Computed values

| Compound | Space group | Theory | Remark | Result |
|---|---|---|---|---|
| arsenic(III) oxychloride (AsOCl) | P2₁/c, #14 | r2SCAN+rVV10 | - | calculated minimum direct band gap 2.93 eV |
| PuLa₂Ca₃N₆ | C2/m, #12 | r2SCAN | - | calculated minimum direct band gap 0.75 eV; calculated E_g (with SOC) 0.54 eV |
| K2CrO3(SO4) | P21/c | HSE06 | - | calculated minimum direct band gap 4.03 eV; calculated E_g (with SOC) 4.03 eV |
| PuNd₂Ca₃N₆ | C2/m, #12 | HSE06 | 4f levels left out | calculated minimum direct band gap 1.57 eV |
| Cu₃Tl₂Br₈ | C2/m, #12 | HSE06 | - | calculated minimum direct band gap 0.79 eV |
| PuK₂O₄ | I4/mmm, #139 | r2SCAN+U | - | calculated minimum direct band gap 1.42 eV; calculated E_g (with SOC) 1.08 eV |
| Ag2HP3O9 | P-1 | HSE06 | - | calculated minimum direct band gap 3.99 eV; calculated E_g (with SOC) 3.90 eV |
| CuCaK₂Cl₅ | Cmc2₁, #36 | HSE06 | - | calculated minimum direct band gap 4.14 eV; calculated E_g (with SOC) 4.06 eV |
| TlLi₂PS₄ | I4̄2m, #121 | r2SCAN | - | calculated minimum direct band gap 2.62 eV; calculated E_g (with SOC) 2.33 eV |
| distrontium diborate (Sr₂B₂O₅) | P2₁/c, #14 | HSE06 | - | calculated minimum direct band gap 6.09 eV; calculated E_g (with SOC) 6.09 eV |
| BeLiRbH₄ | P2₁/m, #11 | HSE06 | - | calculated minimum direct band gap 6.08 eV; calculated E_g (with SOC) 5.99 eV |
| MnPtAsO6 | C2/c | HSE06 | - | calculated minimum direct band gap 1.33 eV |
| Tl2ZrBr2Cl4 | C2/m | HSE06 | - | calculated minimum direct band gap 4.11 eV; calculated E_g (with SOC) 3.87 eV; calculated min. direct gap (incl. SOC) 4.06 eV |
| PtRbCsF₆ | P3̄1c, #163 | r2SCAN | - | calculated minimum direct band gap 3.39 eV; calculated E_g (with SOC) 3.09 eV |
| C₂₄H₂₆N₂O₁₄Zn₂ | P1̄, #2 | HSE06 | - | calculated minimum direct band gap 2.46 eV; calculated E_g (with SOC) 2.42 eV |
| CdCuNaF₆ | P3̄1c, #163 | HSE06 | - | calculated minimum direct band gap 4.09 eV |
| RaAtF | P4/nmm, #129 | r2SCAN+rVV10 | - | calculated minimum direct band gap 3.87 eV; calculated E_g (with SOC) 2.98 eV; calculated min. direct gap (incl. SOC) 2.98 eV |
| Ga₂Fe₂S₅ | P3̄m1, #164 | HSE06 | - | calculated minimum direct band gap 2.10 eV |
| langasite-type NbAl₃Sr₃Si₂O₁₄ | - | HSE06 | - | calculated minimum direct band gap 5.68 eV; calculated E_g (with SOC) 5.64 eV |
| TaSr₂Na₃S₆ | C2/m, #12 | r2SCAN | - | calculated minimum direct band gap 2.04 eV; calculated E_g (with SOC) 1.89 eV |
| TiCrCuS₄ | P2/m, #10 | HSE06 | - | calculated minimum direct band gap 0.46 eV |
| Cu₂NaTeCl₈ | P1̄, #2 | HSE06 | - | calculated minimum direct band gap 0.87 eV; calculated E_g (with SOC) 0.82 eV |
| FeP₄O₁₂ | C2/c, #15 | HSE06 | - | calculated minimum direct band gap 0.34 eV |
| MnLaBa₂Te₅ | Cmc2₁, #36 | HSE06 | - | calculated minimum direct band gap 0.74 eV; calculated E_g (with SOC) 0.65 eV |
| Mn₂P₃O₁₂ | R3̄, #148 | HSE06 | - | calculated minimum direct band gap 0.28 eV |
| CrMgSF₅ | P1̄, #2 | HSE06 | - | calculated minimum direct band gap 2.15 eV |
| TaKFr₂Te₄ | I4̄2m, #121 | HSE06 | - | calculated minimum direct band gap 2.11 eV; calculated E_g (with SOC) 1.95 eV; calculated min. direct gap (incl. SOC) 1.95 eV |
| TiSc₃Rb₃S₈ | R3̄m, #166 | HSE06 | - | calculated minimum direct band gap 1.96 eV; calculated E_g (with SOC) 1.93 eV |
| CuGeON | Pmc21 | HSE06 | - | calculated minimum direct band gap 2.70 eV; calculated E_g (with SOC) 2.31 eV |
| GaTeBr | Cmc21 | HSE06 | - | calculated minimum direct band gap 3.01 eV; calculated E_g (with SOC) 2.67 eV; calculated min. direct gap (incl. SOC) 2.73 eV |
| Be2Si2As3P | C2 | GW (G0W0 from r2SCAN) | - | calculated minimum direct band gap 1.95 eV; Z factor at the valence band edge 0.79; quasiparticle residue at the bottom of the conduction band 0.80; calculated E_g (with SOC) 1.81 eV; calculated min. direct gap (incl. SOC) 1.88 eV |
| MoSc₂CaO₆ | P1, #1 | HSE06 | - | calculated minimum direct band gap 2.03 eV |